{"formula": "Na2Y2CuHg2", "sg": "I4/mmm, no. 139", "xc": "r2SCAN+rVV10", "net magnetic moment μ [μB/atom]": 0.00}
{"formula": "Pt4Cu", "sg": "I4/m, no. 87", "xc": "r2SCAN", "net magnetic moment μ [μB/atom]": 0.00}
{"formula": "TaV4W17SnAs", "sg": "I4mm, no. 107", "xc": "r2SCAN", "remark": "the magnetic order is undecided", "net magnetic moment μ [μB/atom]": 0.01}
{"formula": "rock salt yttrium phosphide", "sg": "Fm-3m, no. 225", "xc": "r2SCAN", "net magnetic moment μ [μB/atom]": 0.00}
{"formula": "Ag2Ti4O9", "sg": "P-3c1", "xc": "PBEsol", "net magnetic moment μ [μB/atom]": 0.00}
{"formula": "yttrium oxytungstate (Y2WO6)", "sg": "P212121, no. 19", "xc": "r2SCAN+rVV10", "net magnetic moment μ [μB/atom]": 0.00}
{"formula": "Ti7Sn16TeO48", "sg": "Cmmm", "xc": "HSEsol", "net magnetic moment μ [μB/atom]": 0.00}
{"formula": "Cs2Cu2TiSnO6", "sg": "P2/c, no. 13", "xc": "r2SCAN+rVV10", "net magnetic moment μ [μB/atom]": 0.00}
{"formula": "ScTa2O6", "sg": "P321", "xc": "r2SCAN", "net magnetic moment μ [μB/atom]": 0.11}
{"formula": "Th3Au4Sn4", "sg": "I-42m", "xc": "r2SCAN", "net magnetic moment μ [μB/atom]": 0.00}
{"formula": "CsLiCa2Re2O10", "sg": "Cmcm, no. 63", "xc": "r2SCAN", "net magnetic moment μ [μB/atom]": 0.00}
{"formula": "Ti3VIr2O", "sg": "Fd-3m, no. 227", "xc": "PBEsol", "net magnetic moment μ [μB/atom]": 0.00}
{"formula": "La2Sc2O", "sg": "P4/mmm", "xc": "r2SCAN", "net magnetic moment μ [μB/atom]": 0.00}
{"formula": "Ca3Ga2As2S2", "sg": "R-3m, no. 166", "xc": "r2SCAN", "net magnetic moment μ [μB/atom]": 0.00}
{"formula": "Fe10Pd17Al3", "sg": "Cmm2, no. 35", "xc": "r2SCAN", "remark": "the magnetic order is undecided", "net magnetic moment μ [μB/atom]": 0.00}
{"formula": "Sb2SiO5", "sg": "P21, no. 4", "xc": "r2SCAN", "net magnetic moment μ [μB/atom]": 0.00}
{"formula": "Ni8CrNb15O48", "sg": "P1, no. 1", "xc": "r2SCAN+U", "remark": "the magnetic order is undecided", "net magnetic moment μ [μB/atom]": 0.04}
{"formula": "Cu12CdZn5Ge5PoSe24", "sg": "C2, no. 5", "xc": "HSE06", "net magnetic moment μ [μB/atom]": 0.00}
{"formula": "La2Ni2Si", "sg": "Cmcm, no. 63", "xc": "PBEsol", "net magnetic moment μ [μB/atom]": 0.00}
{"formula": "Mn5MoO13", "sg": "P-3, no. 147", "xc": "r2SCAN+U+rVV10", "remark": "the magnetic order is undecided", "net magnetic moment μ [μB/atom]": 0.79}
{"formula": "K2BeC6H3", "sg": "P-3c1, no. 165", "xc": "r2SCAN+rVV10", "net magnetic moment μ [μB/atom]": 0.00}
{"formula": "Hf3SnO2(AsO4)4", "sg": "C2/m, no. 12", "xc": "r2SCAN", "net magnetic moment μ [μB/atom]": 0.00}
{"formula": "Mo3Sb", "sg": "Pm-3n", "xc": "r2SCAN", "net magnetic moment μ [μB/atom]": 0.00}
{"formula": "Ca2TiO4", "sg": "Pbam, no. 55", "xc": "HSE06", "net magnetic moment μ [μB/atom]": 0.00}